DFT results

compound  symmetry  system  theory  result
Fe1 Pd7  Fmmm  -  r2SCAN+rVV10  density of states N(E) averaged over approximately E$_{F}$ ± 0.4 eV 0.876 states/eV per atom; spin polarization near the Fermi level -33.36 %; largest single-site spin moment (m$_{max}$) 3.602 Bohr magnetons
Al2 C1 N2 Ti5  R$\bar{3}$m  neutral Ti-site vacancy ($\mathrm{V_{Ti}}$) (next to 3 C), 40-atom supercell  r²SCAN  density of states N(E) averaged over approximately E$_{F}$ ± 0.4 eV 0.539 states/eV per atom
As1 Ni2  Fm$\bar{3}$m  Ga on the As site ($\mathrm{Ga_{As}}$), 6.25% Ga doping  HSE  density of states N(E) averaged over approximately E$_{F}$ ± 0.4 eV 0.612 states/eV per atom
Al1 Ru4 Ta3  P4/mmm  Ge on the Al site ($\mathrm{Ge_{Al}}$), 1/4 substitution  AM05  density of states N(E) averaged over approximately E$_{F}$ ± 0.4 eV 0.586 states/eV per atom
As2 Cu1 O2 Y2 Zn1  P$\bar{4}$m2  Al on the Zn site ($\mathrm{Al_{Zn}}$), 1/4 substitution  HSE12  density of states N(E) averaged over approximately E$_{F}$ ± 0.4 eV 0.128 states/eV per atom
YScAsSe  R3m  -  GGA-PBEsol  density of states N(E) averaged over approximately E$_{F}$ ± 0.4 eV 0.457 states/eV per atom
V3Ru5  Pbam  -  HISS  density of states N(E) averaged over approximately E$_{F}$ ± 0.4 eV 0.274 states/eV per atom
Sr4AlGaTe8  Pm  -  TM  density of states N(E) averaged over approximately E$_{F}$ ± 0.4 eV 0.080 states/eV per atom
Hf3ZrTiN5  R3m  neutral Zr vacancy, 40-atom cell  r²SCAN  density of states N(E) averaged over approximately E$_{F}$ ± 0.4 eV 0.287 states/eV per atom
BaSr3Cu2  C2/m  -  r2SCAN+D3(BJ)  density of states N(E) averaged over approximately E$_{F}$ ± 0.4 eV 0.855 states/eV per atom
Pt5 S1 Se8 Te1  P3m1  neutral Se on the Pt site ($\mathrm{Se_{Pt}}$) (site 1 of 5), 45-atom supercell  HSE06+D3(BJ)  density of states N(E) averaged over approximately E$_{F}$ ± 0.4 eV 0.158 states/eV per atom
Pt2 Si1  I4/mmm  Zn on the Pt site ($\mathrm{Zn_{Pt}}$), 12.5% Zn doping  r2SCAN+SOC  density of states N(E) averaged over approximately E$_{F}$ ± 0.4 eV 0.323 states/eV per atom